According to r2SCAN, LaMgZn (P$\bar{6}$2m) has a d$_{NN}$(Mg–Zn) of 2.91 angstrom and a d$_{NN}$(La–Zn) of 3.14 angstrom.
According to r2SCAN, K$_2$ReN$_3$ (Cmcm) has a d$_{NN}$(Re–N) of 1.75 angstrom and a d$_{NN}$(K–N) of 2.73 angstrom.
According to r2SCAN, Cs$_2$K$_3$TlF$_6$ (C2/m) has a d$_{NN}$(K–F) of 2.65 angstrom, a d$_{NN}$(Tl–F) of 2.82 angstrom and a d$_{NN}$(Cs–F) of 2.90 angstrom.
At the r²SCAN+rVV10 level, Ba$_3$In$_4$Bi$_4$ (Immm) shows a d$_{NN}$(In–Bi) of 3.06 angstrom and a d$_{NN}$(Ba–Bi) of 3.61 angstrom.
At the r2SCAN level, Pt$_6$Zn$_5$In (Immm) shows a d$_{NN}$(Pt–Zn) of 2.63 angstrom and a d$_{NN}$(Pt–In) of 2.76 angstrom.
At the r2SCAN level, SrMg$_{11}$Zn (C2/m) shows a d$_{NN}$(Mg–Zn) of 2.87 angstrom, a shortest Mg–Mg bond length of 2.90 angstrom and a d$_{NN}$(Sr–Mg) of 3.66 angstrom.
At the r²SCAN+U+rVV10 level, K$_2$TlCuBr$_5$ (Cmc2$_1$) shows a d$_{NN}$(Cu–Br) of 2.39 angstrom, a d$_{NN}$(Tl–Br) of 2.91 angstrom and a d$_{NN}$(K–Br) of 3.23 angstrom.
According to r²SCAN+rVV10, C$_{16}$H$_{10}$HgN$_4$S$_4$ (C2) has a d$_{NN}$(C–H) of 1.08 angstrom, a d$_{NN}$(C–N) of 1.32 angstrom, a shortest C–C bond length of 1.39 angstrom, a d$_{NN}$(N–S) of 1.65 angstrom, a d$_{NN}$(C–S) of 1.73 angstrom and a d$_{NN}$(Hg–S) of 2.37 angstrom.
At the r²SCAN+U level, Ba2Cu(AsO4)2 (C2/m) shows a d$_{NN}$(As–O) of 1.66 angstrom, a d$_{NN}$(Cu–O) of 1.95 angstrom and a d$_{NN}$(Ba–O) of 2.61 angstrom.
At the r²SCAN+U+rVV10 level, K$_2$CoCl$_4$ (P2$_1$/c) shows a d$_{NN}$(Co–Cl) of 2.27 angstrom and a d$_{NN}$(K–Cl) of 3.07 angstrom.
At the r2SCAN level, Ti$_2$Rh$_2$Sn (P4/mbm) shows a d$_{NN}$(Ti–Rh) of 2.62 angstrom and a d$_{NN}$(Rh–Sn) of 2.88 angstrom.
According to r²SCAN+rVV10, C$_{19}$H$_{11}$Cl$_2$N$_3$O$_2$S (P$\bar{1}$) has a d$_{NN}$(C–S) of 1.75 angstrom.